First-principles data

When MgIn7V7O28(SO4) (P1, triclinic) is calculated with r2SCANh, the net magnetic moment is 0.00 μB per atom.
When Na2Ca6Mn8H3Si15BO45 (P1, triclinic) is calculated with r2SCAN+U, the net magnetic moment is 0.00 μB per atom.
When YAl2N3 (Cmc21, orthorhombic) is calculated with r²SCAN, the net magnetic moment is 0.00 μB per atom.
When fergusonite yttrium niobate (C2/c, monoclinic) is calculated with HSE, the net magnetic moment is 0.00 μB per atom.
We ran r²SCAN on Ba2(O2)(OH)2 (C2/m, monoclinic) and found that its net magnetic moment is 0.00 μB per atom.
When SnSiO4 (I41/amd, tetragonal) is calculated with HSE, the net magnetic moment is 0.00 μB per atom.
We ran r²SCAN on Sc4TeS2 (Cmcm, orthorhombic) and found that its net magnetic moment is 0.00 μB per atom.
We ran r²SCAN on Ba18Y11Mo6SbO54 (P-1, triclinic) (remark: the magnetic order is undecided) and found that its net magnetic moment is 0.00 μB per atom.
When KBiO(SO4) (I-4, tetragonal) is calculated with r²SCAN, the net magnetic moment is 0.00 μB per atom.
We ran r²SCAN on TaMoBC (Cmcm, orthorhombic) and found that its net magnetic moment is 0.00 μB per atom.
We ran r²SCAN on ZrGe2 (Fddd) and found that its net magnetic moment is 0.00 μB per atom.
When Ni8Cu3In4Sn4 (Amm2, orthorhombic) is calculated with r²SCAN, the net magnetic moment is 0.00 μB per atom.
When Sr9In2As6Te3 (Pmmn) is calculated with r2SCAN+rVV10, the net magnetic moment is 0.00 μB per atom.
We ran r²SCAN on MnGa3Nb11WO36 (P1, triclinic) (remark: the magnetic order is undecided) and found that its net magnetic moment is 0.10 μB per atom.
We ran r²SCAN on CsIrPtSiAs (Imm2, orthorhombic) and found that its net magnetic moment is 0.00 μB per atom.
We ran r²SCAN on La2Gd4O9 (C2/m, monoclinic) and found that its net magnetic moment is 0.00 μB per atom.
We ran r2SCAN+U on chromia (R-3c, rhombohedral) and found that its net magnetic moment is 0.00 μB per atom.
When Ca3TeO6 (Ia-3) is calculated with r²SCAN, the net magnetic moment is 0.00 μB per atom.
When Er3Pt4 (R-3, rhombohedral) is calculated with r²SCAN (remark: 4f moments left out), the net magnetic moment is 0.00 μB per atom.
When Ni3Ga2Sb (P6/mmm, hexagonal) is calculated with DFT-LDA, the net magnetic moment is 0.00 μB per atom.
We ran r2SCAN+rVV10 on Sr3TeS2 (Immm, orthorhombic) and found that its net magnetic moment is 0.00 μB per atom.
When Na2FeAlO4 (C2221, orthorhombic) is calculated with r2SCAN+U, the net magnetic moment is 0.00 μB per atom.
When CaY5Al3 (Pnma, orthorhombic) is calculated with r²SCAN (remark: the magnetic order is undecided), the net magnetic moment is 0.00 μB per atom.
We ran r²SCAN on Zr25Ge6N8Te4 (C2/m, monoclinic) (remark: the magnetic order is undecided) and found that its net magnetic moment is 0.00 μB per atom.